Computed values

Formula; Case; Functional; Remark; Lower bound on log10(r_uptake on Ru(0001) / r_uptake on SnO2) at 150 °C; Lower bound on log10(r_uptake on Ru(0001) / r_uptake on SnO2) at 250 °C; Lower bound on log10(r_uptake on Ru(0001) / r_uptake on SnO2) at 350 °C; Upper limit of log10 of the uptake rate on Ru(0001) over that on SnO2 at 150 °C; Upper limit of log10 of the uptake rate on Ru(0001) over that on SnO2 at 250 °C; Upper limit of log10 of the uptake rate on Ru(0001) over that on SnO2 at 350 °C
bare Ru(0001) versus hydroxylated rutile SnO2(110), with 4.7 terminal OH and 4.7 bridging OH per nm²; initial uptake of tricarbonyl(2,3-dimethylbutadiene)ruthenium with no inhibitor, precursor at 10 Pa; transition-state theory on r2SCAN+rVV10 (no better than guessing on published processes); "this method missed its lab check on sticking probabilities; first steps on ideal surfaces, not a film's selectivity; the limits are for a further step that takes 1 s or no time; this approach missed its lab check on selectivity; uptake on Ru(0001) may be too high"; 12.6; 11.3; 10.4; 14.8; 12.9; 11.5